Calculated properties

Crystal, Symmetry, Method, Result
BaSrZnF6, No. 163, HSE06, calculated smallest direct gap 7.45 eV; calculated Eg^SOC 7.43 eV
PrMg2Ni9, No. 166, r2SCAN, principal EFG component Vzz at the Mg site 0.04 ×10²¹ V/m²